Computed values

| Crystal | Symmetry | Case | Functional | Density of states within about 0.2 eV of the Fermi level [states/eV per atom] |
|---|---|---|---|---|
| tetragonal PdNb2 | P4/nmm, No. 129 | cell parameters taken from V2Pd | HSE | 0.566 |
| tetragonal Ag2Sc3Mg | P4/mmm, No. 123 | cell parameters taken from MgSc3Pd2 | HSE | 0.615 |